[PBEsol] Al₂CuNi (P4/mmm), (110) surface, film thickness 4.1 Å: mean nearest-neighbor separation = 2.465 Å, extent of the slab's atomic coordinates along the surface normal = 2.164 Å, separation of the closest pair of atoms = 2.434 Å
[PBEsol+D3(BJ)] chalcopyrite CuGaTe2 (I-42d), (110) surface, 8.5 Å film: EA = 3.87 eV
[PBEsol] W₂NbTaO₈ (Cmm2), (010) surface, film thickness 3.5 Å (remark: doubtful): electronic density of states near the Fermi level (within about 0.2 eV) = 0.212 states/eV per atom
[PBEsol] C49 titanium disilicide (Cmcm), (001) surface, film thickness 3.6 Å: electronic density of states near the Fermi level (within about 0.2 eV) = 0.714 states/eV per atom
[PBE] Na2LiNi3O6 (P-1), (001) surface, 18.6 Å film: magnetization M = 0.25 μB/atom
[PBE] ZrHfSi₂O₈ (I4̄m2), neutral oxygen vacancy (site 1 of 2), vs. pure elements, 36 atoms/cell: formation enthalpy = 5.64 eV
[SevenNet-l3i5 (machine-learned potential)] GaAl₃Te₂SeS, freestanding sheet: heat of formation = -0.58 eV/atom
[WC] VTiSi₄ (P2/c), neutral titanium vacancy, vs. pure elements, 24 atoms/cell (remark: doubtful: it includes the strain energy of another functional's geometry): formation enthalpy = 3.29 eV
[r²SCAN] Ti2NbAl9 (P-1), neutral Al vacancy (site 4 of 4), 24-atom cell: mean outward NN displacement Δr around the defect = -0.011 Å, maximum atomic displacement in the host lattice = 0.048 Å
[PET-OMAD-S (machine-learned potential)] AgLi₂P (P6₃/mmc), (0001) surface, film thickness 11.5 Å: surface energy = 0.44 J/m2
[PBE] Ga₃Pd₇ (C2/m): electronic density of states near the Fermi level (within about 0.4 eV) = 0.336 states/eV per atom
[LDA] ordered Ta₀.₅Nb₀.₅Bi (Imm2), (010) surface, film thickness 7.8 Å (remark: doubtful: it includes the strain energy of another functional's geometry): surface energy = 0.62 J/m2
[r²SCAN] AlIn₂As₂Sb (P3m1), tellurium at the antimony position, -1.6% biaxial strain in the (0001) plane (indexed on the ordered cell), 1 in 4 (remark: doubtful: it includes the strain energy of another functional's geometry): substitutional energy = 0.10 eV
[PBE] CaC2-type strontium acetylide, neutral carbon vacancy, 24 atoms/cell: net μ_spin per cell = 2 μ_B
[LDA] titanium monosilicide (TiSi), (001) slab, approximately 10 Å thick, with Al on the outermost Si sites: magnetization M = 0.11 μB/atom
[HSE06@PBE] cubic dirubidium selenide, (111) surface, film thickness 9.2 Å: calculated E_g = 2.56 eV